Simulation summary

HISS gives Au on Si's site near the interface of pseudomorphic Si0.75Ge0.25 on Si(001) (2.0 Å into the Si from interface 1, Si coordination 4) (remark: one site in one model) an E_t − E_v (+1/0), Si0.75Ge0.25 of 0.09 eV, an E_t − E_v (0/-1), Si0.75Ge0.25 of 0.50 eV and an E_t − E_v (-1/-2), Si0.75Ge0.25 of 1.07 eV.
HSE06 predicts that a Si vacancy near the SiO2/Si0.75Ge0.25(001) interface (Si0.75Ge0.25 strained to Si) (5.0 Å from interface 1 on the Si0.75Ge0.25 side, at a site with 1 Ge and 3 Si nearest neighbours) (remark: one site in one model; not converged with the cell's size; this method missed its lab check) has an E_t − E_v (-1/-2), Si0.75Ge0.25 of 0.73 eV, a (-1/-2) charge transition level below the CBM of Si0.75Ge0.25 of 0.18 eV, an E_t − E_v (-1/-2), a-SiO2 of 4.46 eV and an E_c − E(-1/-2), amorphous SiO2 of 3.01 eV.